Within DFT (LDA), BiSO (1 0 0) [I4/mmm] (slab thickness = 7.8 Å) is found to have an ionization potential of 4.80 eV.

A Nb atom occupying a Mo lattice site (Nb_Mo) (next to 2 V and 6 W) in VW5Mo6 [Immm] (1 out of 12) was studied in r2SCAN+SOC, where its density of states within about 0.4 eV of the Fermi energy equals 0.446 states/eV per atom.